DFT results

At the RPBE level, an isolated Sc adatom on C15-type Al₂Sc(100) with Sc termination (ideal surface with the energetically preferred termination) (remark: the same calculation in r2SCAN missed its lab check on pure metals' adatoms; its lowest form is Sc on Al's site plus Al adatom; uses lower magnetic states in which it wasn't relaxed; this ideal face wouldn't be stable in equilibrium) shows a diffusion barrier along the slower of two orthogonal surface directions of 1.46 eV, an activation energy of diffusion, formation plus migration (along the slower of two perpendicular surface axes, stoichiometric crystal at 300 °C) of 1.94 eV, a migration barrier counted from the lowest metastable state on its path (along the slower of two perpendicular surface axes) of 0.99 eV, an energy barrier to surface migration in the faster of two mutually perpendicular directions of 1.30 eV, an activation energy of diffusion, formation plus migration (along the faster of two perpendicular surface axes, stoichiometric crystal at 300 °C) of 1.79 eV and a migration barrier counted from the lowest metastable state on its path (along the faster of two perpendicular surface axes) of 0.84 eV.

At the LAK on r2SCAN geometries level, a Zn atom (bonded to 4 O at 1.89 to 2.05 Å) in amorphous indium gallium zinc oxide with an atomic ratio of In:Ga:Zn = 2:1:1 (pristine structure from quench run 6) (remark: such values missed their lab check; a learned potential made the glass) shows a C_Q(⁶⁷Zn) of 28.8 MHz.

At the rev-vdW-DF2 level, the reaction Rh(CH3)F5* → RhF5* + CH3* on Al/Rh-terminated RhAl(110) (remark: this method missed its lab check; the barrier may be far too high, as the path may not begin at the reactant's lowest pose; only an estimate, as no saddle converged) shows a forward barrier Ea,fwd, referenced to the adsorbed reactant of 0.51 eV.

According to r2SCAN, an In atom occupying a Ni lattice site in orthorhombic nickel monosilicide (NiSi) (Pnma) (remark: not checked against measurements) has an In impurity formation energy, referenced to bulk In and bulk Ni of 4.04 eV.

According to r2SCAN, substitutional Sb solute on the Zr site at the (0001) deformation fault (I2) in hexagonal zirconium (Zr) (P6₃/mmc) (remark: not checked against measurements) has a segregation energy at the site closest to the fault plane (negative = bound) of -0.466 eV.

At the DD-PBE0 level, a single N-for-O substitution in an amorphous oxide with cation composition In:Ga:Zn = 1:4:1 (3-fold O site, pre-defect bonds to Ga of 1.85/1.91/2.01 Å) (remark: a learned potential made the glass; not checked against measurements, and a related check on crystals missed; a single hole may be bound too weakly; one site in one model) shows a defect correlation energy U_eff of -0.59 eV.

According to ωB97M-V//ωB97X-D3(BJ), the gas-phase dissociative ionization e⁻ + GeMe2Cl → GeMeCl + CH3⁺ + 2 e⁻ (remark: not checked against measurements) has a thermochemical threshold at 0 K of 11.40 eV.

At the r2SCAN level, a •C≡Si3 center with F added close to the SiO₂/4H-SiC{0001} interface (0.9 Å deep in 4H-SiC, interface 2, C-face (0001̄) 4H-SiC/SiO₂) (remark: one site in one model; the site was built around H, so may be tight; a lower structure may be missing; not checked against measurements) shows a binding energy (positive if bound) relative to interstitial F 7.3 Å into the 4H-SiC (Fermi level at the VBM of 4H-SiC) of 3.85 eV, a binding energy (positive if bound) relative to interstitial F 7.3 Å into the 4H-SiC (Fermi level at mid-gap of 4H-SiC) of 3.93 eV and a binding energy (positive if bound) relative to interstitial F 7.3 Å into the 4H-SiC (Fermi level at the CBM of 4H-SiC) of 1.47 eV.